Simulation summary

We ran transition-state theory on r2SCAN+rVV10 on the reaction O-H* + (O)2MoCl3* → (O)3MoCl2* + HCl (later ligand exchange; following O-H* + MoCl5 → O-MoCl4* + HCl and then O-H* + O-MoCl4* → (O)2MoCl3* + HCl; the grafted Mo is bonded to two O and one OH of the surface) on hydroxylated alpha-Al₂O₃ (0001) surface with 15.3 bridging OH groups per square nanometre (surface cell area 1.37 nm²) (remark: this method missed its lab check on barriers; a higher saddle may lie on the way; the products lie above the transition state) and found that its log10 of the rate constant of crossing the barrier in s⁻¹ (100 °C) is 5.0, its log10 of the rate constant of crossing the barrier in s⁻¹ (200 °C) is 6.6, its log10 of the rate constant of crossing the barrier in s⁻¹ (300 °C) is 7.6 and its log10 of the rate constant of crossing the barrier in s⁻¹ (400 °C) is 8.3. We ran rev-vdW-DF2 on the band of the symmetric Si-C stretch of CH3 bonded to Si (mixed with the motion of the slab's own bonds; symmetric Si-O stretch of O bonded to two Si; one mode per cell) at the reacting site after the step O-H* + SiMe3(OEt) → O-SiMe2(OEt)* + CH4 on (101) surface of α-cristobalite SiO₂ with 4.9 Q³ silanols/nm² (1.6 nm² supercell) (remark: not checked against measurements; the product may have lower forms; less sure, as it couples to atoms that were held) and found that its infrared intensity (per cell, field normal to the surface) is 5.4 km/mol. When Ta hopping between interstitial positions in Ti₂CN in I4₁/amd (ordered phase of the alloy) is calculated with PBEsol on r2SCAN geometries (remark: not checked against measurements), the migration barrier (along [100]) is 2.24 eV, the upper bound on the migration barrier (in all three dimensions) is 3.00 eV and the solution energy at the highest saddle (against bulk Ta) is 11.09 eV. We ran PBEsol on r2SCAN geometries on a Mg-for-Si substitution (Mg_{Si}) in TiSi in Pnma (rich limits from the elemental reference phases or the onset of spontaneous vacancy formation, neglecting secondary compound phases) (remark: not checked against measurements) and found that its solution energy (Ti-rich, Mg from bulk Mg) is 1.13 eV and its solution energy (Si-rich, Mg from bulk Mg) is 2.84 eV.